[r²SCAN] O vacancy with 2 Al in place of 2 Hf beside it near the interface of monoclinic HfO2(001) on amorphous SiO2, defect depth 0.7 Å from interface 1, host m-HfO2 (remark: one site in one model; one charge is only metastable; the same calculation in HSE06 missed its lab check): transition level above valence band of monoclinic HfO2 (0/-1) = 4.91 eV